DFT results

We ran HSE06 on interstitial Na in ferroelectric LiTaO3 (R3c) (with the pure elements as reservoirs) (remark: a lower state may be missing; the guest may have taken a host atom's site; not checked against measurements) and found that its defect formation enthalpy with the Fermi energy at midgap is -1.27 eV, its defect charge state q (EF at midgap) is 1 e and its formation energy in the +1 charge state with the Fermi level at the valence band maximum is -4.01 eV.

We ran r²SCAN with HSE06 band edges on interstitial Cu in anatase TiO2 (with the pure elements as reservoirs) (remark: a lower state may be missing; not checked against measurements) and found that its defect formation enthalpy with the Fermi energy at midgap is -0.75 eV and its defect charge state q (EF at midgap) is 2 e.

We ran HSE06 on a Mo-on-Mg substitution in MgAl2O4 spinel (Fd-3m) (with the pure elements as reservoirs) (remark: a hybrid suits this metal reservoir poorly; not checked against measurements) and found that its defect formation enthalpy with the Fermi energy at midgap is 5.30 eV, its defect charge state q (EF at midgap) is 2 e, its formation energy in the +4 charge state with the Fermi level at the valence band maximum is -4.62 eV, its formation energy in the +3 charge state with the Fermi level at the valence band maximum is -3.47 eV, its formation energy in the +2 charge state with the Fermi level at the valence band maximum is -1.88 eV and its formation energy in the +1 charge state with the Fermi level at the valence band maximum is 2.10 eV.

We ran HSE06 on interstitial Si in HfZrO4 (Cmmm) (with the pure elements as reservoirs) (remark: a lower state may be missing; not checked against measurements) and found that its defect formation enthalpy with the Fermi energy at midgap is -1.75 eV, its defect charge state q (EF at midgap) is 4 e, its formation energy in the +4 charge state with the Fermi level at the valence band maximum is -12.39 eV and its formation energy in the +2 charge state with the Fermi level at the valence band maximum is -3.98 eV.

We ran r²SCAN+rVV10 with HSE06 band edges on a Zn-on-Mo substitution in 2H-MoS2 (with the pure elements as reservoirs) (remark: not checked against measurements) and found that its defect formation enthalpy with the Fermi energy at midgap is 4.93 eV and its defect charge state q (EF at midgap) is -1 e.

When Co on In's site in wurtzite InN (P63mc) (with the pure elements as reservoirs) is calculated with HSE06 (remark: an unsure finite-size correction; a hybrid suits this metal reservoir poorly; not checked against measurements), the defect formation enthalpy with the Fermi energy at midgap is 1.09 eV, the defect charge state q (EF at midgap) is 0.00 e, the formation energy in the +1 charge state with the Fermi level at the valence band maximum is 1.01 eV and the formation energy in the 0 charge state with the Fermi level at the valence band maximum is 1.09 eV.

We ran r²SCAN with HSE06 band edges on interstitial C in tetragonal GeO2 (with the pure elements as reservoirs) (remark: a lower state may be missing; not checked against measurements) and found that its defect formation enthalpy with the Fermi energy at midgap is 3.89 eV and its defect charge state q (EF at midgap) is 2 e.

When interstitial Ru in Si-I (with the pure elements as reservoirs) is calculated with r²SCAN with HSE06 band edges (remark: a lower state may be missing; not checked against measurements), the defect formation enthalpy with the Fermi energy at midgap is 1.55 eV and the defect charge state q (EF at midgap) is 0.00 e.

We ran rev-vdW-DF2 with HSE06 band edges on an Y-on-Hf substitution in t-HfO2 (with the pure elements as reservoirs) (remark: not checked against measurements) and found that its defect formation enthalpy with the Fermi energy at midgap is 0.17 eV and its defect charge state q (EF at midgap) is -1 e.

When a H-on-Sb substitution in InSb-I (with the pure elements as reservoirs) is calculated with r²SCAN+rVV10 with HSE06 band edges (remark: an unsure finite-size correction; not checked against measurements), the defect formation enthalpy with the Fermi energy at midgap is 2.59 eV and the defect charge state q (EF at midgap) is 0.00 e.

We ran HSE06 on a Sb-on-Se substitution in zincblende ZnSe (with the pure elements as reservoirs) (remark: not checked against measurements) and found that its defect formation enthalpy with the Fermi energy at midgap is 2.81 eV, its defect charge state q (EF at midgap) is -1 e, its formation energy in the +1 charge state with the Fermi level at the valence band maximum is 2.56 eV, its formation energy in the 0 charge state with the Fermi level at the valence band maximum is 3.03 eV and its formation energy in the -1 charge state with the Fermi level at the valence band maximum is 4.01 eV.

When interstitial Ta in ScAl7N8 (Cm) (an ordered alloy, with the pure elements as reservoirs) is calculated with HSE06 (remark: a lower state may be missing; a hybrid suits this metal reservoir poorly; not checked against measurements), the defect formation enthalpy with the Fermi energy at midgap is 7.21 eV, the defect charge state q (EF at midgap) is 3 e, the formation energy in the +4 charge state with the Fermi level at the valence band maximum is -2.71 eV, the formation energy in the +3 charge state with the Fermi level at the valence band maximum is -0.86 eV, the formation energy in the +2 charge state with the Fermi level at the valence band maximum is 1.97 eV and the formation energy in the +1 charge state with the Fermi level at the valence band maximum is 5.42 eV.

When a Ge-on-Ga substitution in zincblende GaAs (with the pure elements as reservoirs) is calculated with HSE06 (remark: not checked against measurements), the defect formation enthalpy with the Fermi energy at midgap is 1.07 eV, the defect charge state q (EF at midgap) is 1 e and the formation energy in the +1 charge state with the Fermi level at the valence band maximum is 0.39 eV.

We ran HSE06 on a B-on-Hf substitution in hafnon (HfSiO4) (with the pure elements as reservoirs) (remark: a hybrid suits this metal reservoir poorly; not checked against measurements) and found that its defect formation enthalpy with the Fermi energy at midgap is 8.14 eV, its defect charge state q (EF at midgap) is -1 e, its formation energy in the +3 charge state with the Fermi level at the valence band maximum is 7.64 eV, its formation energy in the +2 charge state with the Fermi level at the valence band maximum is 8.28 eV, its formation energy in the +1 charge state with the Fermi level at the valence band maximum is 9.03 eV and its formation energy in the -1 charge state with the Fermi level at the valence band maximum is 11.75 eV.

When interstitial Ta in cubic SrTiO3 (Pm-3m) (with the pure elements as reservoirs) is calculated with r²SCAN with HSE06 band edges (remark: a lower state may be missing; an unsure finite-size correction; not checked against measurements), the defect formation enthalpy with the Fermi energy at midgap is -1.52 eV and the defect charge state q (EF at midgap) is 5 e.

When a Ti-on-Ga substitution in ZnInGaO4 (R3m) (with the pure elements as reservoirs) is calculated with rev-vdW-DF2 with HSE06 band edges (remark: not checked against measurements), the defect formation enthalpy with the Fermi energy at midgap is -4.18 eV and the defect charge state q (EF at midgap) is 1 e.